Simulation summary

## NiPtFe2(10-10) surface (space group #166), slab thickness = 6.0 Å
DFT (PBEsol) results
E_vac − E_F: 4.86 eV

## In4ScY2La(11-20) surface (space group #166), slab thickness = 13.1 Å
DFT (PBEsol) results
E_vac − E_F: 3.50 eV

## NbRuAu (space group Cmcm), (100) surface, 6.1 Å film
r2SCAN meta-GGA results
E_vac − E_F: 4.24 eV

## Ir5Ru(110) surface (space group #123), slab thickness = 7.6 Å
r2SCAN+SOC results
E_vac − E_F: 5.50 eV

## Zn4CuIr3(100) surface (space group #139), slab thickness = 8.4 Å
HSE06 hybrid DFT results
E_vac − E_F: 4.72 eV

## GeSeTe (space group #25), 2D sheet, 2 ML
r2SCAN+rVV10 results
remark: doubtful
E_vac − E_F: 4.70 eV

## Cr3GaC (space group Cmcm), (110) surface, 10.9 Å film
BEEF-vdW results
remark: doubtful
E_vac − E_F: 4.03 eV

## CoNbTi2(110) surface (space group #123), slab thickness = 6.4 Å
r2SCAN meta-GGA results
E_vac − E_F: 4.20 eV

## Cd2Th(11-20) surface (space group #191), slab thickness = 10.0 Å
HISS results
E_vac − E_F: 4.04 eV

## AlAg7(100) surface (space group #139), slab thickness = 8.1 Å
r2SCAN+SOC results
E_vac − E_F: 4.36 eV

## CoRuSc2(110) surface (space group #123), slab thickness = 6.6 Å
r2SCAN meta-GGA results
E_vac − E_F: 4.20 eV

## Ir8Mg, slab cut parallel to the (110) plane, slab thickness ca. 12 Å, Miller indices {100} in the underlying cubic lattice, Ru substitution at the outermost Ir positions
r2SCAN meta-GGA results
E_vac − E_F: 4.90 eV

## Cu5Pd7, slab cut parallel to the (100) plane, film thickness ca. 7 Å, Miller–Bravais indices {10-10} in the hexagonal parent, Zn substitution at the outermost Cu positions
DFT (PBEsol) results
E_vac − E_F: 5.04 eV

## RhIn2 (space group Fm-3m), (111) surface, 3.6 Å film
DFT (PBEsol) results
E_vac − E_F: 4.26 eV

## Ni2CoSr(11-20) surface (space group #166), slab thickness = 4.0 Å
mBEEF results
E_vac − E_F: 3.71 eV

## Zn2Ag3Sc(10-10) surface (space group #194), slab thickness = 11.6 Å
r2SCAN meta-GGA results
E_vac − E_F: 4.27 eV

## Ca3Ga4Al2 (space group C2/m), (010) surface, 8.8 Å film
PBEsol+D3(BJ) results
E_vac − E_F: 3.83 eV

## MoV3(010) surface (space group #63), slab thickness = 8.4 Å
r2SCAN meta-GGA results
E_vac − E_F: 4.70 eV

## Al2ZnBa(11-20) surface (space group #166), slab thickness = 6.5 Å
HSE06 hybrid DFT results
E_vac − E_F: 3.14 eV

## Y3AsS2 (space group P-3m1), (10-10) surface, 10.2 Å film
r2SCAN meta-GGA results
E_vac − E_F: 3.37 eV

## RuLaGe(100) surface (space group #129), slab thickness = 4.3 Å
DFT (PBEsol) results
E_vac − E_F: 3.44 eV

## ScZnIn (space group P-62m), (10-10) surface, 19.7 Å film
DFT (PBEsol) results
E_vac − E_F: 3.98 eV

## SnWS2Se2, Te atom occupying a Se lattice site (2-fold site) in a sheet, 12.5% Te doping
DFT-LDA results
remark: doubtful
E_vac − E_F: 5.87 eV

## Pb8Te(001) surface (space group #139), slab thickness = 10.0 Å
HSE06 hybrid DFT results
E_vac − E_F: 3.84 eV